Simulation summary

Calculations on InPt2U2 (100) (space group P4/mbm) (thickness t = 3.8 Å) with PBEsol+SOC (remark: not the ground state) yield a density of states within about 0.2 eV of the Fermi level of 2.529 states/eV per atom, a largest spin moment on one atom of 1.988 μB and a largest orbital moment on one atom, in size of 2.150 μB. With hybrid DFT (HSE06), we obtain for rhodium at a substitutional site (Rh(Ti)) (11-fold site) in omega-phase Ti (substituted fraction x = 1/36) a density of states within about 0.4 eV of the Fermi level of 0.633 states/eV per atom. With SG4, we obtain for Nb2TiC2 (space group C2/c) a density of states within about 0.2 eV of the Fermi level of 0.602 states/eV per atom. Calculations on IrLi4O5 (space group I4/m) with SevenNet-0 (machine-learned potential) (remark: doubtful: it relaxed to a cell whose proportions differ from the given one's by over 8%) yield an elastic constant C44 of 48.43 GPa and a Poisson's ratio (Hill average) of 0.304. Calculations on Ni3Pt4Fe2 (space group C2/m) with hybrid DFT (HSE06) (remark: doubtful: it includes the strain energy of another functional's geometry) yield a formation energy of -0.4 eV/atom. Calculations on the (001) surface of BiGaO3 (space group Pcca) (19.8 Å film) with DFT (r2SCAN) yield a theoretical band gap of 2.3 eV. Calculations on N substituting for S (next to 3 Cu and 1 Ge) in Cu2GeS3 (space group Imm2) (1 in 15) with DFT (r2SCAN) yield a substitution energy of 1.9 eV. Calculations on a neutral tellurium monovacancy (V(Te)) in a sheet of InSiTe3 (cell size N_atoms = 30) with DFT (LDA) yield a theoretical widest gap near the Fermi level of 0.779 eV and a theoretical gap between filled and empty levels of 0.779 eV.